Computed values

[r2SCAN+rVV10] MgCuP [Pnma]: field gradient Vzz at Cu = 0.62 10²¹ V/m², asymmetry η of the gradient at Cu = 0.26, quadrupole resonance frequency of ⁶³Cu = 1.66 MHz, quadrupole coupling of ⁶³Cu = 3.27 MHz
[r2SCAN+rVV10] RaCuP [P63/mmc]: field gradient Vzz at Cu = 12.75 10²¹ V/m², asymmetry η of the gradient at Cu = 0.00, quadrupole resonance frequency of ⁶³Cu = 33.91 MHz, quadrupole coupling of ⁶³Cu = 67.82 MHz